N on O's site near the interface of amorphous Al2O3 on amorphous In3GaZn2O8, 2.4 Å into the amorphous In3GaZn2O8 from interface 1, at a site bonded to 2 Ga + 1 Zn by r2SCAN meta-GGA (remark: one site in one model; one charge is only metastable; the glass itself may hold the carrier; the same calculation in HSE06 missed its lab check) -> ε(0/-1) − E_VBM, a-In3GaZn2O8 1.22 eV